non-crystalline In–Ga–Zn oxide with [In]:[Ga]:[Zn] = 1:1:2, Zn atom (bonded to 4 O; 3.85 Å from the defect) at interstitial H (charge -1; as H on metal; nearest metals Zn at 1.7 Å, Zn at 1.9 Å, In at 2.2 Å, Zn at 2.7 Å and Ga at 3.5 Å) | DFT (r2SCAN) (remark: not checked against measurements; a learned potential made the glass; usually not the lowest form at this charge; without the cell's charged background, about 0.2 eV higher per unit of positive charge; with the core hole its sign may differ) | initial-state ΔBE(Zn 1s) vs. the Zn mean in the defect-free film -0.15 eV | Zn 1s BE shift (initial state only, same atom, defective minus pristine) -0.05 eV
elementary step HCl* → Cl* + H* over the silicon-terminated (112) facet of tetragonal MoSi2 with nitrogen preadsorbed at 9.7 atoms nm⁻², lateral cell area: 1.24 nm² | rev-vdW-DF2 (remark: this method missed its lab check on clean surfaces' barriers; the surface itself rearranges; an adsorbed state may be short-lived; only a state on top of the layer, and a chemisorbed one may have been missed; the layer has a lower arrangement that the search missed; the barrier may be too high, as the path starts above the reactants' lowest state; may include a further rebuilding of the surface) | reaction barrier measured from the adsorbed reactant 0.55 eV
NH2 on CH2CHCH2/Rh(111) at a precoverage of 2.0 CH2CHCH2/nm², lateral cell area: 1.01 nm² | rev-vdW-DF2 (remark: this method missed its lab check on clean surfaces) | ΔE_form (ref. NH3(g) and H2(g)) -0.39 eV | weakening of adsorption relative to the clean surface (positive if weaker) 0.10 eV
rutile TiO2 with 2 Al for Ti and 1 O vacancy in 16 formula units, lowest arrangement found, (110) film at +1% biaxial strain, space group Cm, the ideal rutile cell's axes a ≤ b, single domain at 0 K and fixed strain | r2SCAN+rVV10 with PBEsol's Born charges and ε∞ (remark: this method missed its lab check; the rutile cell can't hold a distortion that may lower it; for one orientation of the dopants; the cell is polar, so this may be a frozen ferroelectric's response; r2SCAN+rVV10 missed a lab check of how strain shifts anatase's soft mode; undoped rutile TiO2 comes out much too soft) | out-of-plane ΔP at 1 MV/cm (softer polarity) 6.10 μC cm⁻² | electrostatic energy density stored at 1 MV/cm in the dielectrically softer direction along the film normal 2.99 J/cm³
W(110) (clean surface), reaction TaCl5 → TaCl4* + Cl* at a full inhibitor layer of (dimethylamino)trimethylsilane (bound by SiMe3(NMe2) → SiC5H14N* + ½ H2; 2.0 per nm²), slab cell with a surface area of 1.48 nm² | r2SCAN+rVV10 (remark: not checked against measurements; the inhibitors move aside, over an unknown barrier) | final-state energy with products adsorbed, relative to reactants at infinite separation -3.55 eV
amorphous InGaZnO4 of low density (5.53 g/cm³), In atom (neighbours O at 1.97, 2.01, 2.07 and 2.20 Å; nearest metal Ga at 2.75 Å; 3.32 Å from the defect) at an O vacancy (charge +2; the missing O was bonded to 2 In and 1 Zn; nearest metals Zn at 2.8 Å, In at 2.9 Å, Zn at 3.2 Å, In at 3.3 Å and Ga at 3.6 Å) | LAK on r2SCAN geometries (remark: such values missed their lab check, which had only other elements; a learned potential made the glass) | C_Q (e²qQ/h) of ¹¹⁵In 395 MHz | η_Q 0.16
N on O's site in amorphous In-Ga-Zn oxide (In:Ga:Zn = 2:1:2), Fermi level at the conduction band minimum, against ½N2 and ½O2 | DD-PBE0 (remark: a learned potential made the glass; not checked against measurements, and a related check on crystals missed) | site-to-site standard deviation of the formation energy in charge state +1 0.45 eV | site-to-site standard deviation of the formation energy in charge state -1 0.29 eV
bulk ZnF2 (P42/mnm), etch reaction ZnF2(s) + 2 HCl(g) → ZnCl2(g) + 2 HF(g) | HSE06-D3(BJ)//r2SCAN+rVV10 (remark: only r2SCAN+rVV10 has a lab check's verdict) | overall reaction energy, normalised to the number of atoms removed 1.13 eV
amorphous In-Ga-Zn oxide (In:Ga:Zn = 2:1:3), O atom (bonded to 2 In, 1 Ga and 1 Zn at 1.91 to 2.38 Å), defect-free, quenched sample 1 | HSE06 on r2SCAN geometries (remark: such values missed their lab check; a learned potential made the glass) | ¹⁷O C_Q 3.75 MHz
initially bare InP(110), after adsorbing 16.3 H per nm², 1.47 nm² cell | r2SCAN+rVV10 (remark: a rebuilt layer, which a real surface needn't reach; from a provisional projection) | initial mean ICOHP of intact P–In backbonds, surface P later bonded to 1 added H -4.38 eV | final-state average ICOHP of the unbroken back bonds to In of surface P atoms having 1 added H neighbors -4.37 eV
the gas-phase protolysis Ru(EtCp)(dmpd) + CH3OH → Ru(CH3O)(EtCp) + Hdmpd, Hdmpd: 2,4-dimethyl-1,3-pentadiene, dmpd: 2,4-dimethylpentadienyl | ωB97X-D3(BJ) | Ru-O distance (new bond, first product) 1.86 Å | Mayer bond order of the new Ru-O bond in the first product 0.78 | Hirshfeld charge of Ru in the first product 0.34 e | H-C bond length in the second product (bond formed by the reaction) 1.10 Å | Mayer bond order (MBO) of the newly formed H–C bond in the second product 0.96
α-cristobalite SiO2(101) with 4.9 NH2 per nm², band of the rock of CH2 bonded to C and N (mixed with the rock of CH3 bonded to C; the lower in wavenumber of 2 such; one mode per cell) at the reacting site after the step N-H* + Hf(NEtMe)4 → N-Hf(NEtMe)3* + HNEtMe, 1.6 nm² cell | rev-vdW-DF2 (remark: not checked against measurements; one of several forms of this termination; the product may have lower forms) | infrared intensity I_⊥ (per cell, field perpendicular to the surface plane) 0.3 km/mol
the reaction HCOOH* → CHOH* + O* on Ru(0001) precovered with 5.9 CO per nm², 1.02 nm² cell | rev-vdW-DF2 (remark: this method missed its lab check on clean surfaces' barriers; any barrier to entering the layer is left out) | saddle-point energy with respect to the gaseous reactant -0.09 eV
Be/F co-substituted TiO2 (α-PbO2 type, 8 f.u., 1 Be replacing Ti and 2 F replacing O), most favorable arrangement found, no external stress | r2SCAN+rVV10 (remark: this method missed its lab check; the α-PbO2-type cell is partly reconstructed; these methods wrongly put other TiO2 phases below rutile; the α-PbO2-type cell's phonons weren't tested) | energy relative to rutile -15.1 meV per formula unit
surface reaction CHCHCHCC_ads → CCHCHCC_ads + H_ads on single-crystal Mo(111) | r2SCAN+rVV10//rev-vdW-DF2 (remark: not checked against measurements) | reaction energy with each species adsorbed separately -0.03 eV
Al/TiN/Al sandwich with fcc (111) metal and a 7-plane, Ti-terminated B1 TiN(111) interlayer, listed from the bottom up, strained by up to 3.7%, close-packed rows parallel, the two leads twinned | DFT (r2SCAN) (remark: an idealized interface) | spacing between the last plane of the lower Al and the terminal TiN plane 2.24 Å | closest Al-N approach between the lower Al and the TiN 3.81 Å | closest Al-Ti approach between the lower Al and the TiN 2.79 Å